DFT results

At the PBEsol level, MgSnO3 [R32] (+1.2% uniaxial strain along [11-20]) shows an energy relative to the unstrained cell of 0.978 meV/atom and a uniaxial stress, positive in tension of 2.514 GPa.

At the SevenNet-l3i5 (machine-learned potential) level, FeNiB2 [Imma] (+4.5% biaxial strain in the (001) plane, other dimensions held) shows an energy relative to the unstrained cell of 44.62 meV/atom and a mean in-plane stress, positive in tension of 18.50 GPa.

According to PET-MAD-S 1.6 (machine-learned potential), Si5C3Ge2 [Imm2] (+3% uniaxial strain along [001], other dimensions held) has an energy relative to the unstrained cell of 9.745 meV/atom and a uniaxial stress, positive in tension of 7.504 GPa.

At the r2SCAN level, SnF2 [P41212] (+2% biaxial strain in the (110) plane) (remark: doubtful: it includes the strain energy of another functional's geometry) shows an energy relative to the unstrained cell of 4.462 meV/atom.

At the PET-OMAD-S (machine-learned potential) level, Ni5Ge3 [C2/c] (+2% uniaxial strain along [001]) shows an energy relative to the unstrained cell of 2.160 meV/atom and a uniaxial stress, positive in tension of 2.964 GPa.

At the PET-OMAD-S (machine-learned potential) level, wurtzite GaAs [P63mc] (+1.2% uniaxial strain along [11-20]) shows an energy relative to the unstrained cell of 0.924 meV/atom and a uniaxial stress, positive in tension of 1.107 GPa.

At the MACE-MPA-0+D3(BJ) (machine-learned potential) level, CsSb2Se4 [P-1] (+3% biaxial strain in the (001) plane, other dimensions held) shows an energy relative to the unstrained cell of 7.877 meV/atom and a mean in-plane stress, positive in tension of 1.230 GPa.

At the r2SCAN level, SnGeSb4Se8 [Cm] (+3% biaxial strain in the (010) plane, other dimensions held) shows an energy relative to the unstrained cell of 6.817 meV/atom and a mean in-plane stress, positive in tension of 1.177 GPa.

At the rev-vdW-DF2 level, GeSb2S4 [R3m] (+0.75% biaxial strain in the (0001) plane) shows an energy relative to the unstrained cell of 0.683 meV/atom and a mean in-plane stress, positive in tension of 0.701 GPa.

At the GFN1-xTB (tight binding) level, Ga3AlP4 [Cm] (-1% biaxial strain in the (010) plane) shows an energy relative to the unstrained cell of 1.987 meV/atom and a mean in-plane stress, positive in tension of -1.453 GPa.

At the PBEsol level, MgZnSe2 [R-3m] (+1% uniaxial strain along [0001]) shows an energy relative to the unstrained cell of 0.824 meV/atom and a uniaxial stress, positive in tension of 1.115 GPa.

At the PET-OMat-S (machine-learned potential) level, δ-Ni5Ga3 (+3% uniaxial strain along [100], other dimensions held) shows an energy relative to the unstrained cell of 6.679 meV/atom and a uniaxial stress, positive in tension of 5.868 GPa.

According to PBE+U, tausonite (SrTiO3) (+0.8% uniaxial strain along [111]) has an energy relative to the unstrained cell of 0.666 meV/atom and a uniaxial stress, positive in tension of 2.121 GPa.

According to PET-OMAD-S (machine-learned potential), InAuS3 [Cc] (-1.5% biaxial strain in the (001) plane) has an energy relative to the unstrained cell of 1.564 meV/atom and a mean in-plane stress, positive in tension of -0.725 GPa.

At the SevenNet-0 (machine-learned potential) level, Cs2O6IBr [Cm] (-3% biaxial strain in the (001) plane) shows an energy relative to the unstrained cell of 2.884 meV/atom and a mean in-plane stress, positive in tension of -0.751 GPa.

At the PBEsol level, CsRbSiBrI5 [Imm2] (+2.4% biaxial strain in the (001) plane, other dimensions held) shows an energy relative to the unstrained cell of 2.813 meV/atom and a mean in-plane stress, positive in tension of 0.495 GPa.